DFT results

## AgNi4Mg5 (No. 123)
DFT (r2SCAN) results
Mg–Ni nearest-neighbor distance: 2.61 Å
Mg–Ag nearest-neighbor distance: 2.89 Å

## PaAg4F10 (No. 87)
DFT (r2SCAN) results
Pa–F nearest-neighbor distance: 2.21 Å
Ag–F nearest-neighbor distance: 2.31 Å

## Bi3LaO4Cl4 (No. 38)
DFT (r2SCAN) results
Bi–O nearest-neighbor distance: 2.24 Å
La–O nearest-neighbor distance: 2.44 Å
La–Cl nearest-neighbor distance: 2.99 Å
Bi–Cl nearest-neighbor distance: 3.08 Å

## In3Ca7O2 (No. 65)
DFT (r2SCAN) results
Ca–O nearest-neighbor distance: 2.33 Å
nearest-neighbour spacing d(In–In): 3.16 Å
Ca–In nearest-neighbor distance: 3.32 Å

## GaIn2La3 (No. 164)
DFT (r2SCAN) results
La–Ga nearest-neighbor distance: 3.34 Å
La–In nearest-neighbor distance: 3.35 Å

## BaCu6Al12 (R-3m)
DFT (r2SCAN) results
Cu–Al nearest-neighbor distance: 2.42 Å
Ba–Al nearest-neighbor distance: 3.51 Å

## Y8S11 (Cmcm)
DFT (r2SCAN) results
Y–S nearest-neighbor distance: 2.69 Å

## Al4FeBa (No. 51)
DFT (r2SCAN) results
Fe–Al nearest-neighbor distance: 2.35 Å
Ba–Al nearest-neighbor distance: 3.43 Å

## Pa6PS5 (No. 12)
DFT (r2SCAN) results
Pa–S nearest-neighbor distance: 2.76 Å
Pa–P nearest-neighbor distance: 2.77 Å

## ScTl2SbTe4 (No. 10)
r²SCAN+rVV10 results
Sc–Te nearest-neighbor distance: 2.95 Å
Sb–Te nearest-neighbor distance: 3.05 Å
Tl–Te nearest-neighbor distance: 3.36 Å

## CaMg3Pd2 (P6/mmm)
DFT (r2SCAN) results
Mg–Pd nearest-neighbor distance: 2.70 Å
Ca–Pd nearest-neighbor distance: 3.38 Å

## AgRb3Si4 (No. 59)
DFT (r2SCAN) results
nearest-neighbour spacing d(Si–Si): 2.39 Å
Ag–Si nearest-neighbor distance: 2.57 Å
Rb–Ag nearest-neighbor distance: 3.42 Å

## C7H16N2O4 (P21)
r²SCAN+rVV10 results
H–N nearest-neighbor distance: 1.02 Å
C–H nearest-neighbor distance: 1.09 Å
C–O nearest-neighbor distance: 1.25 Å

## BiInAg6 (No. 187)
DFT (r2SCAN) results
nearest-neighbour spacing d(Ag–Ag): 2.88 Å
Ag–In nearest-neighbor distance: 2.99 Å
Ag–Bi nearest-neighbor distance: 3.05 Å

## ZrPd12In3 (P4/mmm)
DFT (r2SCAN) results
Pd–In nearest-neighbor distance: 2.81 Å
nearest-neighbour spacing d(Pd–Pd): 2.81 Å
Zr–Pd nearest-neighbor distance: 2.81 Å

## Y3GeSe2 (No. 164)
DFT (r2SCAN) results
Y–Ge nearest-neighbor distance: 2.84 Å
Y–Se nearest-neighbor distance: 2.90 Å

## Sr2P7I (P213)
r²SCAN+rVV10 results
nearest-neighbour spacing d(P–P): 2.16 Å
Sr–P nearest-neighbor distance: 3.13 Å
Sr–I nearest-neighbor distance: 3.35 Å

## Ta3Zr4 (No. 139)
DFT (r2SCAN) results
nearest-neighbour spacing d(Ta–Ta): 2.80 Å
Zr–Ta nearest-neighbor distance: 2.94 Å

## Ni7GeAs2 (No. 139)
DFT (r2SCAN) results
Ni–As nearest-neighbor distance: 2.34 Å
Ni–Ge nearest-neighbor distance: 2.49 Å
nearest-neighbour spacing d(Ni–Ni): 2.49 Å

## PdSrO2 (No. 67)
DFT (r2SCAN) results
Pd–O nearest-neighbor distance: 2.02 Å
Sr–O nearest-neighbor distance: 2.56 Å

## Ir2Ca2Si2C (No. 12)
DFT (r2SCAN) results
Ir–C nearest-neighbor distance: 1.87 Å
Ir–Si nearest-neighbor distance: 2.42 Å
Ca–C nearest-neighbor distance: 2.66 Å

## Al2GaPtBa (No. 107)
DFT (r2SCAN) results
Pt–Al nearest-neighbor distance: 2.54 Å
Ga–Al nearest-neighbor distance: 2.72 Å
Ba–Ga nearest-neighbor distance: 3.34 Å

## La3SiN3Se2 (R-3)
DFT (r2SCAN) results
Si–N nearest-neighbor distance: 1.73 Å
La–N nearest-neighbor distance: 2.33 Å
La–Se nearest-neighbor distance: 3.01 Å

## BiGaNi5 (No. 123)
DFT (r2SCAN) results
Ni–Ga nearest-neighbor distance: 2.47 Å
nearest-neighbour spacing d(Ni–Ni): 2.47 Å
Ni–Bi nearest-neighbor distance: 2.64 Å

## FeMgSb (No. 129)
DFT (r2SCAN) results
Fe–Sb nearest-neighbor distance: 2.73 Å
Mg–Sb nearest-neighbor distance: 2.89 Å

## IrCo2Fe (No. 123)
DFT (r2SCAN) results
nearest-neighbour spacing d(Co–Co): 2.57 Å
Fe–Ir nearest-neighbor distance: 2.57 Å

## Pb4TlSb3O13 (No. 160)
DFT (r2SCAN) results
Sb–O nearest-neighbor distance: 1.95 Å
Tl–O nearest-neighbor distance: 2.24 Å
Pb–O nearest-neighbor distance: 2.27 Å

## Br2F5 (No. 2)
r²SCAN+rVV10 results
Br–F nearest-neighbor distance: 1.75 Å

## L12 Pd3Co
DFT (r2SCAN) results
Co–Pd nearest-neighbor distance: 2.72 Å

## PtNi2Y6 (No. 71)
DFT (r2SCAN) results
nearest-neighbour spacing d(Ni–Ni): 2.24 Å
Y–Ni nearest-neighbor distance: 2.71 Å
Y–Pt nearest-neighbor distance: 2.97 Å

## BSF (No. 38)
r²SCAN+rVV10 results
B–F nearest-neighbor distance: 1.31 Å
B–S nearest-neighbor distance: 1.82 Å

## Al4Au2Sr3 (No. 12)
DFT (r2SCAN) results
Au–Al nearest-neighbor distance: 2.54 Å
Sr–Au nearest-neighbor distance: 3.30 Å
Sr–Al nearest-neighbor distance: 3.36 Å